Simulation summary

Within r2SCAN+rVV10 shifted to the HSE06 gap, monoclinic SrAsS3 in P2_1/c is found to have a direct absorption onset at α = 1 μm⁻¹ of 3.36 eV, a calculated absorption onset energy minus bandgap of 0.17 eV, a direct absorption onset at α = 10 μm⁻¹ of 3.50 eV, a direct optical absorption coefficient α at λ = 589 nm of 0.00 per μm and a theoretical maximum power conversion efficiency of a 0.5 μm thick solar cell from direct absorption of 1.9 %. Within DFT-r2SCAN, rhombohedral Sr2Zn15Ga2 in R-3m (remark: metallic, and in good metals electrons carry most of the heat) is found to have a K/μ of 1.38, a P-wave velocity VP of 4.60 km/s, a vt of 2.79 km/s, a Debye sound velocity vD of 3.09 km/s, a Debye temperature of 360 K and a κ_min of 0.87 W m-1 K-1. monoclinic Sc8Ni2In in C2/m was studied in DFT-r2SCAN, where its absolute value of the nuclear quadrupole coupling constant of indium equals 38.9 MHz and its max. NQR freq. (In) equals 6.05 MHz. Within DFT-HSE06, monoclinic KNa2Tl3Br6 in C2/m is found to have a calculated energy gap of 3.83 eV.